Calculated properties

Compound, System, Functional, Remark, IAO partial charge on Si in the ground state [e]
layer of SiO2 on top of Si3N4, Si atom (bonded to 1 O at 1.64 Å and 2 N at 1.70 to 1.84 Å; 0.0 Å from the defect's centre; 0.7 Å into the amorphous Si3N4 from the interface) at a Si dangling bond (backed by two N and one O) (charge 0; spin moment 1 μB; 0.7 Å into the amorphous Si3N4 from the interface) in a stack, HSE06, one small model of the interface, 1.20
Si4O5N2 film on the Si(001) substrate, Si atom (bonded to 1 H at 1.67 Å and 4 Si at 2.35 to 2.54 Å; bonded to the added H; 8.8 Å into the Si from the interface) at interstitial H (charge -1; 7.9 Å into the Si from the interface) in a stack, HSE06, one small model of the interface, 0.08